Computed values

* ordered Sr0.25Ca0.75O (Pm-3m, No. 221), Co at an interstitial site (Co_i): r2SCAN, against HSE06's band edges defect's donor level, below the conduction-band bottom 1.83 eV, defect's acceptor level, above the valence-band top 4.49 eV, defect's deepest level, from the nearer band edge 2.23 eV
* OsEuNaH6 (F-43m, No. 216): r2SCAN volume 10 Å³ per atom
* Ge4Se9 (Pca21, No. 29), scheme: MBD-FI, parts: layers: HSE06 without dispersion (on r2SCAN+D4's structures) exfoliation energy in HSE06 without a dispersion term -1.5 meV/Å²
* ordered TiGe0.25Si1.75(010) (P-1, No. 2): RPBE adsorption energy of O by RPBE -0.525 eV
* Bi4TeS5 (C2/m): r2SCAN+rVV10 formation energy -0.3 eV per atom
* RbNa3Li12Si4O16 (I4/m), (130) surface: r2SCAN surface energy 1.0 J/m²
* olivine-type Mg2GeS4, Tl dopant on a Mg site (Tl_Mg): the study of a defect (r2SCAN, against HSE06's band edges) defect's formation energy in mid-gap, under the growth that favours it 1.05 eV, defect's formation energy in mid-gap on its cheapest site, under the growth that favours it 1.05 eV
* BaNd2S4 (Pnma): r2SCAN volume 28 Å³ per atom
* eta-Pd2Zr4O(111): r2SCAN+rVV10 surface energy 2.1 J/m²
* SnHf3 (I4/mmm, No. 139): BEEF-vdW volume 22 Å³ per atom
* Ca8Y7Bi8GaSe32 (Cm): r2SCAN mean linear thermal expansion at 300 K in the full quasi-harmonic approximation by r2SCAN 12.9 10⁻⁶/K, share of the positive part of the expansion at 300 K that modes with a negative Grüneisen parameter cancel, by r2SCAN 0.00 %
* Ga2HgO4 (Fd-3m, No. 227): r2SCAN density 8.17 g/cm³, energy above competing phases 48 meV/atom, cohesive energy 4.06 eV/atom